{"compound": "free-standing (001) slab of tetragonal (P42/nmc) HfO2 with 6 cation layers", "system": "indexed on a 3.6 × 3.6 × 5.2 Å cell, with 2 × (O replaced by 2 F) on each face per 25 Å² cell", "method": "r²SCAN+rVV10", "remark": "not checked against measurements; it may have no barrier to the lower form; only metastable", "average bond distance in metal layer 1 counting inward from the surface (mean of top and bottom) [angstrom]": 2.075, "average bond distance in metal layer 2 counting inward from the surface (mean of top and bottom) [angstrom]": 2.152, "average bond distance in metal layer 3 counting inward from the surface (mean of top and bottom) [angstrom]": 2.150}
{"compound": "tetragonal (P42/nmc) HfO2 with Ti on 12.5% of the cation sites", "system": "stress-free, one quasi-random Hf28Ti4O64 cell", "method": "HSE06", "remark": "not checked against measurements; the tetragonal cell is distorted, and is tetragonal only on average", "min(apc, bpc, cpc) [angstrom]": 5.033, "intermediate axis length of the pseudocubic unit cell [angstrom]": 5.053, "longest pseudocubic axis [angstrom]": 5.245}
{"compound": "amorphous 1:3:2 indium-gallium-zinc oxide", "system": "O atom (bonded to 1 Ga and 2 Zn; 3.80 Å from the defect) at an O vacancy (charge 0; the missing O was bonded to 2 In and 1 Ga; nearest metals In at 1.6 Å, Ga at 1.9 Å, In at 2.0 Å, Ga at 3.2 Å and Ga at 3.2 Å)", "method": "r2SCAN", "remark": "not checked against measurements; a learned potential made the glass; with the core hole its sign may differ", "initial-state O 1s core-level binding energy shift relative to the O average in the defect-free film [eV]": -0.47, "change in the atom's initial-state O 1s binding energy on introducing the defect [eV]": -0.06}
{"compound": "isolated gold adatom at an A step on Au(111)", "method": "r²SCAN+rVV10", "adsorption energy difference between the foot of the step and the terrace (step minus terrace, negative if the step is favored) [eV]": -0.792}
{"compound": "O vacancy capturing one H in amorphous In-Ga-O (In:Ga = 1:2)", "system": "charge +1, with H bonded to Ga at 1.59 Å, and 2.56 Å from the nearest O", "method": "r2SCAN", "remark": "a learned potential made the glass; this method's wavenumbers just missed their lab check", "wavenumber of the stiffest harmonic H mode [cm^-1]": 1729, "net atomic charge of H from Bader analysis [e]": -0.45}
{"compound": "aqueous Si-N scission with H3PO4 as the etching species (Si(NH2)3-NHSi(CH3)3 cluster for SiCN)", "system": "3 further explicit waters, etchant at 1 mol/L, associative path", "method": "r²SCAN-D4/SMD//B3LYP-D4", "remark": "this method missed its lab check", "free energy of the adduct INT4 relative to the isolated reactants at 25 °C [kJ mol⁻¹]": -71.7, "free energy of the fifth transition state (hydrogen transfer) with respect to the isolated reactants at 25 °C [kJ mol⁻¹]": -71.4, "Gibbs free energy of the fifth intermediate (adduct) relative to the separated reactants at 25 °C [kJ mol⁻¹]": -71.7, "Gibbs energy of the sixth transition state relative to the separated reactants (Si-O forms, 25 °C) [kJ/mol]": -39.8, "ΔG(INT6) vs. separated reactants (adduct, 25 °C) [kJ mol⁻¹]": -95.7, "Gibbs energy of the seventh transition state relative to the separated reactants (H transfer, 25 °C) [kJ/mol]": -71.0}
{"compound": "electron-impact polar dissociation of PBr gas to Br⁻ + P⁺", "method": "CCSD(T)//ωB97X-D3(BJ)", "remark": "not checked against measurements", "0 K thermochemical limit for the reaction [eV]": 9.83}
{"compound": "B31 NiSi", "system": "scandium substituting for nickel", "method": "RPBE", "remark": "not checked against measurements", "lowest principal value of the force dipole tensor (positive when it dilates the crystal) [eV]": 12.8, "middle principal value of the elastic dipole tensor Pij (positive = expands the crystal) [eV]": 13.5, "largest principal value of the elastic dipole tensor (positive for lattice expansion) [eV]": 15.2}
{"compound": "one K atom on suspended single-layer 1H-TaS2 with one O substituting for S on the upper side", "system": "where it lands from above", "method": "rev-vdW-DF2", "remark": "the same calculation in r2SCAN+rVV10 missed its lab check", "out-of-plane position relative to the sheet centre plane [angstrom]": 3.52}
{"compound": "an interstitial O2 molecule in amorphous InGaZnO4", "system": "at a site beside a void where it rests at charge 0 as a triplet O2 molecule, with O bonded to no metal, and O bonded to no metal, Fermi level at the conduction band minimum, against O2 gas", "method": "HSE06 (relaxed in HSE06)", "remark": "a learned potential made the glass; not checked against measurements, and a related check on crystals missed; without dispersion; one site in one model", "E^f (q = 0) [eV]": 0.24}
{"compound": "N_O defect in a-In-Ga-Zn-O with a cation ratio of In:Ga:Zn = 1:4:1", "system": "at an O site originally bonded to Zn at 1.96 Å, Zn at 1.98 Å, Ga at 2.02 Å, In at 2.17 Å, Fermi level at the conduction band minimum, against ½N2 and ½O2", "method": "r2SCAN", "remark": "a learned potential made the glass; not checked against measurements, and a related check on crystals missed; one site in one model", "E^f (q = -1) [eV]": 3.81}
{"compound": "gas-phase dissociative ionization e⁻ + SnMe3(OSiMe3) → SnMe3⁺ + OSiMe3 + 2 e⁻", "method": "PBE0-D3(BJ)//ωB97X-D3(BJ)", "remark": "not checked against measurements", "0 K thermochemical limit for the reaction [eV]": 10.46}
{"compound": "gaseous ethylamine (EtNH2)", "system": "N atom (bonded to 2 H and C), isolated molecule", "method": "HSE06 ΔSCF on r²SCAN+rVV10 geometries", "EB(N 1s) (E_vac = 0, calibrated to one experimental line) [eV]": 404.89, "N 1s CLS relative to N coordinated to 3 H in an isolated NH3 molecule [eV]": -0.63}
{"compound": "SiMe3(OH) adsorbed on hydroxylated monoclinic ZrO2(-111), with 4.5 bridging OH per nm²", "system": "coverage 0.75 per nm², reacted: split into SiC3H9O (on Zr) and H (on O), 1 O-H bond opened", "method": "RPBE-D3//r²SCAN+rVV10", "remark": "not checked against measurements; other products may be lower", "reactive adsorption energy E_ads vs. gas-phase adsorbate (more negative = stronger binding) [eV]": -1.50}
{"compound": "bare (110) face of tungsten", "system": "reaction HfCl4 → HfCl3* + Cl* at a full inhibitor layer of trimethoxy(propyl)silane (bound by Si(nPr)(OMe)3 → SiC5H13O2* + CH2O* + ½ H2; 2.0 per nm²), less one molecule per cell,, 1.48 nm² cell, gas at 10 Pa", "method": "transition-state theory on optB88-vdW//r²SCAN+rVV10", "remark": "not checked against measurements; the product can fall back, so it assumes a further step that takes 1 s; the reference layer relaxed to a lower form; with estimated vibrations", "log10 of net reaction events per site per second at 150 °C, disregarding competing reactions": 3.9, "log10 of net reaction events per site per second at 250 °C, disregarding competing reactions": 3.4, "log10 of net reaction events per site per second at 350 °C, disregarding competing reactions": 3.0}
{"compound": "elementary step CHCO* + * → CHC* + O* on Mo(111)", "method": "rev-vdW-DF2", "remark": "this method missed its lab check", "activation barrier relative to the adsorbed reactant [eV]": 0.76}